Computed values

According to r2SCAN meta-GGA, the Sr-Pd-Au-Al compound Sr₂PdAu₃Al₄ in P4̄m2, tetragonal has a ρ(300 K) of 26 micro-ohm cm.